First-principles data

At the DFT-LDA level, ZrSe2 (space group R3m) shows a density of states within about 0.2 eV of the Fermi level of 0.586 states/eV per atom and a mean Fermi velocity of 1.563 10⁵ m/s.
According to mBEEF, hexagonal BaAu5 (space group P6/mmm, No. 191) (remark: doubtful) has a density of states within about 0.2 eV of the Fermi level of 0.403 states/eV per atom.
According to hybrid DFT (HSE06), orthorhombic ordered Mg3PdAl0.5Ga0.5 (space group Pmm2, No. 25) (+0.5% [010] uniaxial strain) has a density of states within about 0.2 eV of the Fermi level of 0.301 states/eV per atom and a uniaxial stress, positive in tension of 0.445 GPa.
According to DFT (PBEsol), SrFe2HfO6 (space group P-6m2) has a density of states within about 0.2 eV of the Fermi level of 0.656 states/eV per atom, a spin polarisation near the Fermi level of -84.81 % and a largest spin moment on one atom of 3.939 μB.